With HSE06 on r²SCAN geometries, we obtain for an O atom (neighbours Ga at 1.85 Å (which has 4 O), In at 2.20 Å (4 O), In at 2.22 Å (5 O), In at 2.32 Å (4 O); 2.76 Å from the defect) at an O vacancy with one H 3.1 Å away (charge 0; as H on metal; the missing O was bonded to 1 In, 1 Ga and 1 Zn; the metals nearest to the vacant site are In at 1.7 Å, Zn at 2.2 Å, Zn at 3.2 Å, In at 3.4 Å and Ga at 3.4 Å) in InGaZnO4 (amorphous, low density, 4.75 g/cm³) (remark: not checked against measurements; a learned potential made the glass; this form is never the stable one in HSE06) a Fermi contact coupling A_iso of ¹⁷O of -54.6 MHz, a principal value of A(¹⁷O) with the smallest magnitude of -45.7 MHz, an intermediate-magnitude principal component of the oxygen-17 hyperfine interaction of -46.1 MHz and a principal ¹⁷O hyperfine coupling constant of largest magnitude of -72.1 MHz.